| Formula | Space group | System | Functional | Result |
|---|---|---|---|---|
| Co₃Mn | P6₃/mmc | +1% biaxial strain in the (0001) plane | PBEsol | a 4.913 Å; unit-cell edge length c 3.874 Å; calculated density 9.506 g/cm^3; mean nearest-neighbour (NN) spacing 2.396 Å; shortest Mn–neighbor distance in the first coordination shell 2.396 Å; longest center-to-vertex distance in the Mn coordination polyhedron 2.456 Å |
| Hf₄LaO₁₄Y₃ | R-3m | -0.5% biaxial strain in the (0001) plane | HSE06 | a 7.388 Å; unit-cell edge length c 18.25 Å; calculated density 7.759 g/cm^3; mean nearest-neighbour (NN) spacing 2.111 Å; shortest Y–neighbor distance in the first coordination shell 2.232 Å; longest center-to-vertex distance in the Y coordination polyhedron 2.528 Å |
| CoPd₃Pt₃ | R3m | spins ferromagnetic | PBEsol | a 2.723 Å; unit-cell edge length c 46.65 Å; calculated density 16.02 g/cm^3; mean nearest-neighbour (NN) spacing 2.664 Å |
| Ti2W3Ni | C2 | at 6 GPa | r2SCAN | a 5.194 Å; cell length b 7.943 Å; unit-cell edge length c 5.001 Å; calculated density 13.04 g/cm^3; mean nearest-neighbour (NN) spacing 2.593 Å; shortest Ti–neighbor distance in the first coordination shell 2.592 Å |
| CaScS2 | R-3m | - | r2SCAN | a 3.806 Å; unit-cell edge length c 19.08 Å; calculated density 3.104 g/cm^3; mean nearest-neighbour (NN) spacing 2.679 Å |
| BCCr₄ | I422 | +1.6% biaxial strain in the (001) plane | r2SCAN | a 5.111 Å; unit-cell edge length c 4.205 Å; calculated density 6.980 g/cm^3; mean nearest-neighbour (NN) spacing 2.149 Å; shortest Cr–neighbor distance in the first coordination shell 2.173 Å; longest center-to-vertex distance in the Cr coordination polyhedron 2.715 Å |
| CoFe₁₄Ni | I4/mmm | - | PBEsol | a 5.600 Å; unit-cell edge length c 11.22 Å; calculated density 8.490 g/cm^3; mean nearest-neighbour (NN) spacing 2.421 Å |
| W2Mo2SeTe7 | P3m1 | - | rev-vdW-DF2 | a 3.506 Å; unit-cell edge length c 27.92 Å; calculated density 8.557 g/cm^3; mean nearest-neighbour (NN) spacing 2.705 Å |